Calculated properties

GeO2 [Pna21] was studied in DFT (r2SCAN), where its maximum longitudinal piezoelectric stress coefficient equals 0.41 C/m2, its maximum longitudinal piezoelectric coefficient d33* equals 8.7 pC/N, its largest shear piezoelectric strain coefficient equals 14.4 pC/N, its absolute value of the hydrostatic piezoelectric charge coefficient equals 5.6 pC/N, its maximum longitudinal piezoelectric voltage coefficient g33* equals 167 mV m/N and its largest electromechanical coupling k_t² equals 6.5 %.
Within DFT (r2SCAN), monoclinic La3AsO3 [#12] is found to have a low-frequency dielectric constant of 27.9.